Calculated properties

We ran DFT-HSE06 on In5GaP2Sb4 (No. 8) and found that its theoretical E_g is 0.2 eV.
We ran G0W0+BSE on MgS2 (No. 205) (+2% biaxial strain parallel to (001), zero out-of-plane strain) and found that its binding energy E_bind of the lowest momentum-direct exciton is 0.690 eV, its lowest dipole-allowed exciton energy is 3.906 eV and its n(589 nm) with excitonic effects is 2.298.